Simulation summary

Substitutional gallium on the tin site (Ga_Sn) in As2Rb2Sn (No. 72) (25% Ga-doped) was studied in r2SCAN, where its cell parameter a equals 7.490 Å, its lattice constant b equals 14.09 Å, its lattice parameter c equals 6.855 Å, its average nearest-neighbor distance at the 4-coordinate dopant site equals 2.526 Å and its relative change in volume per atom equals -1.915 %.
Substitutional manganese on the hafnium site (Mn_Hf) in rock-salt HfN (12.5% Mn-doped) was studied in PBEsol, where its cell parameter a equals 4.488 Å, its average nearest-neighbor distance at the 6-coordinate dopant site equals 2.278 Å and its relative change in volume per atom equals -0.912 %.
Substitutional platinum on the palladium site (Pt_Pd) in MgNiO4Pd (No. 74) (substitution level 1/4) was studied in r2SCAN, where its cell parameter a equals 5.887 Å, its lattice constant b equals 6.043 Å, its lattice parameter c equals 8.568 Å, its average nearest-neighbor distance at the 6-coordinate dopant site equals 2.023 Å and its relative change in volume per atom equals 0.439 %.
Within r2SCAN, substitutional hafnium on the zirconium site (Hf_Zr) in Al4NbZr (No. 216) (substitution level 1/4) is found to have a cell parameter a of 7.354 Å, an average nearest-neighbor distance at the 16-coordinate dopant site of 3.076 Å and a relative change in volume per atom of -0.353 %.
Substitutional bismuth on the silicon site (Bi_Si) (next to 3 Co, 5 Hf and 1 Si) in CoHf2Si2 (No. 12) (substitution level 1/12) was studied in r2SCAN, where its cell parameter a equals 9.750 Å, its lattice constant b equals 3.912 Å, its lattice parameter c equals 9.403 Å, its average nearest-neighbor distance at the 9-coordinate dopant site equals 2.775 Å and its relative change in volume per atom equals 3.064 %.
Within r2SCAN, SiZr2 (No. 140) is found to have a cell parameter a of 6.632 Å and a lattice parameter c of 5.291 Å. Measurements on it find a = 6.609, c = 5.298 Å (C16).
Within r2SCAN, substitutional aluminum on the platinum site (Al_Pt) (next to 11 Cu and 1 Pt) in Cu8Pt3 (No. 12) (substitution level 1/9) is found to have a cell parameter a of 8.220 Å, a lattice constant b of 3.696 Å, a lattice parameter c of 9.443 Å, an average nearest-neighbor distance at the 12-coordinate dopant site of 2.588 Å and a relative change in volume per atom of -0.428 %.
MgMo2Si2 (No. 127) was studied in r2SCAN, where its cell parameter a equals 6.605 Å and its lattice parameter c equals 3.323 Å.